Computed values

crystal	case	functional	remark	Al 2p3/2 binding energy shift relative to the substrate peak [eV]	Al 2p3/2 core-level shift excluding final-state screening, relative to the same line of the substrate [eV]	Al 2p3/2 core-level shift from the substrate line (final-state part only) [eV]
(10-10)-oriented AlN whose outermost Al atoms each carry one OH and whose outermost N atoms each carry one H	surface Al atom (bonded to 4 N; 2.6 Å below the surface's top heavy atom; one of 6 alike)	r2SCAN ΔSCF on r2SCAN+rVV10 geometries	its lab check passed, but had no case like this; the surface is metastable, as it has a lower form	0.19	-0.04	0.23